Calculated properties

| Formula | System | Functional | Mo-O Wiberg bond order (bond to the leaving group) | Intrinsic atomic orbital charge on the central Mo [e] | Intrinsic atomic orbital charge on the leaving O [e] |
|---|---|---|---|---|---|
| third intermediate in the aqueous cleavage of the Mo-O bond of MoO2(OH)-OMoO2OH (a cluster model of MoO3) by H2O2 (keeping its O-O bond) | 3 further explicit waters, etchant at 1 mol/L, a path on which the metal first binds the new group; at this point: with the bond whole and a new group other than water on the metal | ωB97M-V/SMD//B3LYP-D4 | 0.54 | 1.90 | -0.80 |